Simulation summary

| Compound | Symmetry | Theory | Computed band gap [eV] |
|---|---|---|---|
| Rb2Na2AuBr2Cl | P2/m | PBEsol+SOC | 2.38 |